Task: estimate the r2SCAN result for InAs(110) covered by Hf.
Answer: interface energy -0.35 J/m²

Task: estimate the r2SCAN result for Rh3Te2 on ZnO(10-10).
Answer: interface energy 1.19 J/m²

Q: What does r2SCAN give for Rh2Si on Si(001), with segregated In?
A: The interface energy is 0.43 J/m².

Q: What does r2SCAN give for Zr5Pb3 on ZnO(0001)?
A: The interface energy is -2.52 J/m².

Task: estimate the r2SCAN result for YB2 on Si(110).
Answer: interface energy 1.07 J/m²

Task: estimate the r2SCAN result for AlSb(110) covered by Ti5Si3.
Answer: interface energy 1.10 J/m²

Task: estimate the r2SCAN result for GaAs(110) covered by YPt3.
Answer: interface energy 0.28 J/m²

Task: estimate the r2SCAN result for 6H-SiC(0001) covered by Sc3RuC4.
Answer: interface energy 1.58 J/m²